Calculated properties

| Formula | System | Theory | Remark | Reaction energy (each species adsorbed separately) [eV] |
|---|---|---|---|---|
| reaction Al(N(CH3)2)(iPr-amd)* → Al(iPr-amd)* + N(CH3)2* on Al-terminated Ni2Al3(10-11) | iPr-amd: N,N'-diisopropylacetamidinate | RPBE//rev-vdW-DF2 | this method puts whole depositions too far uphill | -0.10 |